Computed values

An O atom (bonded to 2 Ga and 1 Zn at 1.83 to 1.97 Å) in amorphous Ga-Zn oxide (Ga:Zn = 2:1) (defect-free, quenched sample 7) was studied in LAK on r2SCAN geometries (remark: such values missed their lab check; a learned potential made the glass), where its quadrupole coupling C_Q of ¹⁷O equals 5.13 MHz.

Within optB86b-vdW on r2SCAN geometries, Zn migration by the vacancy mechanism in MoP (P-6m2) (on Mo's site, paired with a vacancy of Mo) (remark: not checked against measurements; a structure wasn't relaxed in its final electronic state; a saddle isn't fully relaxed; activation energies built on it missed their lab check) is found to have a migration barrier (within the (001) plane) of 3.81 eV, a upper bound on the migration barrier (in all three dimensions) of 5.48 eV and a top of the highest hop in which the guest moves (above the lowest guest-vacancy pair) of 3.81 eV.

C on O's site next to Si on Al's site in alpha-Al2O3 (R-3c) (charge 0, spin 1/2, about C1 symmetry, nucleus: O with 3 Al at 1.88 to 1.98 Å and 1 Si at 1.92 Å, 2.66 Å from the atom with the most spin) was studied in HSE06, where its isotropic ¹⁷O hyperfine coupling a equals -10.7 MHz, its axial ¹⁷O hyperfine coupling b (A∥ = a + 2b) equals -3.97 MHz, its quadrupole coupling eQVzz/h of ¹⁷O equals 3.06 MHz, its field-gradient asymmetry η equals 0.48, its net spin on the atom (in its Voronoi cell) equals 0.024 electrons and its net s spin on the atom (in its PAW sphere) equals 0.001 electrons.

Within HSE06, a defect pair of a substitutional sulfur impurity and a carbon interstitial (S_C–C_i) in C (Fd-3m) (charge +1, spin 1/2, about C1 symmetry, nucleus: C with 4 C at 1.49 to 1.56 Å, 2.22 Å from the atom with the most spin) is found to have an isotropic ¹³C hyperfine coupling a of 34.2 MHz, an axial ¹³C hyperfine coupling b (A∥ = a + 2b) of 3.54 MHz, a net spin on the atom (in its Voronoi cell) of 0.029 electrons, a net s spin on the atom (in its PAW sphere) of 0.005 electrons and a net p spin on the atom (in its PAW sphere) of 0.015 electrons.

Within PBEsol ΔSCF on r2SCAN geometries, a defect pair of fluorine incorporated on the oxygen sublattice and magnesium incorporated on the aluminum sublattice (F_O–Mg_Al) in rhombohedral LaAlO3 (R-3c) (charge 0, atom: Mg with 5 O at 1.95 to 1.99 Å and 1 F at 2.02 Å, part of the defect) (remark: such values missed their lab check, which had only other elements; the frozen core may make Mg's shifts 10 to 20% too large) is found to have a core-level Mg 2p binding-energy shift (relative to Mg on Al's site at charge -1) of 0.45 eV.

Within rev-vdW-DF2, outward O diffusion at Ir(100) (1.7 O/nm², most stable site at 2.15–4.3 Å depth → most stable site at depth ≤ 2.15 Å) (remark: not checked against measurements; the real surface reconstructs, unlike this one; the saddle leads to a state with a displaced host atom; not the effective barrier, as the route passes a lower minimum that would trap the atom) is found to have an energy of the saddle point relative to the starting site (without zero-point energy) of 1.04 eV.

Within r²SCAN, an O atom (bonded to 4 In; to 3 In without the defect; 2.89 Å from the defect) at interstitial H (charge -1; as H on metal; nearest metals Zn at 1.8 Å, In at 2.0 Å, In at 3.3 Å, In at 3.3 Å and In at 3.4 Å) in amorphous In-Zn mixed oxide with a molar In-to-Zn ratio of 5:1 (remark: not checked against measurements; a learned potential made the glass; usually not the lowest form at this charge; without the cell's charged background, about 0.2 eV higher per unit of positive charge; with the core hole its sign may differ) is found to have an initial-state O 1s binding-energy shift (relative to its element's mean in the defect-free film) of 0.04 eV and an initial-state O 1s binding-energy shift (relative to the same atom without the defect) of -0.10 eV.

6L WS2 (AbA/CaC/AbA/BcB/AbA/BcB) (stacking listed bottom to top, anions in uppercase) was studied in rev-vdW-DF2 (remark: not checked against measurements), where its spacing between the facing atomic planes of layers 1 and 2 (from the bottom) equals 3.052 Å, its spacing between the facing atomic planes of layers 2 and 3 (from the bottom) equals 3.051 Å, its spacing between the facing atomic planes of layers 3 and 4 (from the bottom) equals 3.050 Å, its spacing between the facing atomic planes of layers 4 and 5 (from the bottom) equals 3.051 Å and its spacing between the facing atomic planes of layers 5 and 6 (from the bottom) equals 3.052 Å.

Within r2SCAN+rVV10, the reaction Ga-O + HCl → Ga-Cl + H-O of one molecule with one Ga-O bond in InGaZnO4 in the amorphous state (one representative 1.87 Å bond, the attacked gallium having 5 O neighbours and the leaving O having 1 Ga, 2 Zn and 1 In neighbours at 103°, 106° and 131° from the bond) (remark: this method missed its lab check on reaction energies; a learned potential made the glass; other bonds change too; the search is unsure in glasses with a metal; the molecule falls apart with no barrier; the attacked bond doesn't fully break) is found to have a free energy of reaction (each gas at 1 bar, 25 °C) of 2.11 eV, a free energy of reaction (each gas at 1 bar, 400 °C) of 2.72 eV and a free energy of reaction (each gas at 1 bar, 900 °C) of 3.51 eV.

the aqueous conversion of [Si(C9H6NO)(OH)4]⁻ (trigonal bipyramidal, singlet, ligand bound by 1 phenolic O) to [Si(C9H6NO)(OH)4]⁻ (octahedral, singlet, ligand bound by 1 phenolic O and 1 ring N) (ligand, in any protonation state: 8-hydroxyquinolinate) was studied in r2SCAN-D4/SMD//B3LYP-D4 with no outer waters (remark: not checked against measurements), where its standard Gibbs energy change at 25 °C equals 3.6 kJ/mol.

An O atom (bonded to 3 Ga; 2.90 Å from the defect) at an O vacancy holding one H (charge -1; as H on metal; the missing O was bonded to 1 In and 2 Ga; nearest metals Ga at 1.8 Å, In at 2.1 Å, Ga at 2.4 Å, In at 3.0 Å and Ga at 3.6 Å) in amorphous In-Ga mixed oxide with a molar In-to-Ga ratio of 1:2 was studied in HSE06 on r2SCAN geometries (remark: such values missed their lab check; a learned potential made the glass; it may ionize in a larger cell; metals trap two of the electrons, and in HSE06 such forms are almost never as stable as charge +1), where its quadrupole coupling C_Q of ¹⁷O equals 5.23 MHz.

SiHI2 adsorbed on Ni/Si-terminated NiSi(111) precovered with 0.6 iPr-dad per nm² (1.54 nm² cell, iPr-dad: 1,4-diisopropyl-1,4-diazabutadiene) was studied in RPBE//rev-vdW-DF2 (remark: the same calculation in rev-vdW-DF2 missed its lab check on clean surfaces; an adsorbed state may be short-lived; the clean surface's cell may differ in width), where its change in adsorption energy from the clean surface (positive if weaker) equals -0.05 eV.

Within PBEsol on HSE06 geometries, a defect pair of a substitutional gold impurity and a substitutional bismuth impurity (Au_Si–Bi_Si) in diamond cubic Si (charge +1, spin 3/2, about C3v symmetry, nucleus: Si with 3 Si at 2.34 Å and 1 Bi at 2.62 Å, 4.41 Å from the atom with the most spin, mean of 3 alike) (remark: the ground state is unsure; not a gapped ground state in this method; the isotropic part lacks core polarization) is found to have an isotropic ²⁹Si hyperfine coupling a of -2.13 MHz and an axial ²⁹Si hyperfine coupling b (A∥ = a + 2b) of -2.15 MHz.

A defect pair of fluorine incorporated on the oxygen sublattice and yttrium incorporated on the zirconium sublattice (F_O–Y_Zr) in zircon (ZrSiO4) (most stable configuration of each charge state) was studied in HSE06 (remark: not checked against measurements), where its transition level above valence band (+1/0) equals 0.02 eV, its pressure coefficient of the transition level's height above the valence band (+1/0) equals -7 meV/GPa and its pressure coefficient of the transition level's depth below the conduction band (+1/0) equals 34 meV/GPa.

the reaction TaI5* → TaI4* + I* on Si-terminated TaSi2(10-12) precovered with 3.9 N(CH3)2 per nm² (in-plane cell area 1.53 nm²) was studied in rev-vdW-DF2 (remark: this method missed its lab check on clean surfaces' barriers; an adsorbed state may be short-lived; it may split as it lands; the surface itself rearranges), where its activation barrier from the adsorbed reactant equals 0.47 eV.

Within DD-PBE0 on HSE06 geometries, a defect pair of zirconium incorporated on the indium sublattice and an oxygen interstitial (Zr_In–O_i) in cubic In2O3 (charge 0, spin 1/2, on the In site with 6 O at a mean 2.19 Å, about C1 symmetry, nucleus: O with 3 In at 2.11 to 2.23 Å and 1 Zr at 2.18 Å, 2.49 Å from the atom with the most spin) (remark: this charge is never the stable one; the sign means little, as η is near 1) is found to have a quadrupole coupling eQVzz/h of ¹⁷O of -1.01 MHz.